Computed values

[HSE03+SOC] Ta₄C (tantalum carbide) (I4₁/amd, no. 141): mean atomic volume = 15.6 Å^3/atom
[HSE06 hybrid DFT] chalcopyrite-type CuPN₂, -3.6% [001] uniaxial strain, lateral dimensions fixed: computed E_g^dir = 3.618 eV
[BLYP] Zr-Ni-Ag-Al compound ZrNiAgAl (P-6m2, no. 187) (remark: doubtful: it includes the strain energy of another functional's geometry): E_f = -0.32 eV/atom
[r2SCAN meta-GGA] wolframite-type GaTaO₄ (P2/c, no. 13), under uniaxial strain of +1% in the [100] direction (remark: without LO-TO splitting): highest-frequency Γ mode without LO–TO splitting = 836 cm^-1
[BEEF-vdW] In₃AlAs₂Sb₂ (Cmm2, no. 35): mean atomic volume = 31.9 Å^3/atom
[DFT (PBEsol)] SnZrSiGeO₇ (P1, no. 1) (remark: without LO-TO splitting): highest-frequency Γ mode without LO–TO splitting = 921 cm^-1
[HSE06+D3] 4H-SnS₂, +1.8% [0001]/[1-100] shear strain: computed E_g^dir = 2.535 eV, E_strained − E_unstrained = 0.130 meV per atom, shear stress component = 0.105 GPa [experimental value: unstrained SnS2 (CdI2 type, P-3m1): smallest direct gap = 2.88 eV (single crystal, forbidden direct transitions, optical absorption)]
[DFT (PBEsol)] Zr3TiS8 (R-3m): E_f = -1.52 eV/atom
[HSE12s] GeSiC (P3m1, no. 156), at 6 GPa: mean atomic volume = 13.4 Å^3/atom
[r2SCAN meta-GGA] Cr-Mn-Al compound Cr₂Mn₃Al (P4/mmm, no. 123), (001) in-plane biaxial strain of +3%: density of states N(E) averaged over approximately E_F ± 0.2 eV = 0.499 states/eV per atom, E_strained − E_unstrained = 31.72 meV per atom, direction-averaged in-plane stress σ_ip (positive for tension) = 14.49 GPa
[PBEsol+SOC] VTl₂F₄ (vanadium thallium fluoride) (I4/mmm, no. 139), (001) in-plane biaxial strain of +2.4%: total magnetic moment per atom = 0.42 Bohr magnetons per atom
[DFT-LDA] CuAu-ordered GaAlN₂: computed E_gap = 2.88 eV
[DFT (PBEsol)] RbKCaPbO4 (P2/m): mean atomic volume = 16.2 Å^3/atom
[DFT (PBEsol)] CdAlAsSe (R3m, no. 160): E_f = -0.49 eV/atom
[BLYP] Ca-Pt-Al compound CaPtAl (P-62m, no. 189): density of states N(E) averaged over approximately E_F ± 0.2 eV = 0.462 states/eV per atom
[DFT (PBEsol)] Pd-Ni-Al compound PdNi₂Al (P4/mmm, no. 123), at 7.5 GPa: density of states N(E) averaged over approximately E_F ± 0.2 eV = 0.879 states/eV per atom, average electron speed at the Fermi level = 2.652 10⁵ m/s, spin polarisation of the electronic states near the Fermi level = -33.13 %, maximum atom-resolved spin moment = 0.287 μ_B
[PET-OMAD-S (machine-learned potential)] SrPtAl3 (I4mm) (remark: without LO-TO splitting): highest-frequency Γ mode without LO–TO splitting = 315 cm^-1
[PBEsol+DMFT] RuO2 (P42/mnm), -2.25% biaxial strain in the (001) plane: computed E_gap = 0.00 eV [experimental value: unstrained RuO2 (rutile, P42/mnm): band gap = 0 eV (metallic, no gap)]
[AM05] Mg5ZnS2Te4 (P3m1): average electron effective mass = 0.21 m₀
[HSE06 hybrid DFT] IrRuSi2 (Pmn21): computed E_gap = 0.00 eV
[BEEF-vdW] TlAlNAs (R3m, no. 160): density of states N(E) averaged over approximately E_F ± 0.2 eV = 0.273 states/eV per atom
[r2SCAN meta-GGA] In₅GaAl₂O₁₂ (indium gallium aluminum oxide) (P1, no. 1), (100) in-plane biaxial strain of +3%, no out-of-plane cell relaxation: ε(0) = 13.9
[PBEsol+DMFT] Zr2VAuN (P4/mmm): maximum long-time d-shell magnetic moment in the paramagnetic phase = 0.720 μ_B, largest instantaneous d-shell moment m_inst = 1.953 μ_B, m*/m_band = 1.429
[HSE06 hybrid DFT] BaInAl2Ge (Imm2): E_f = -0.31 eV/atom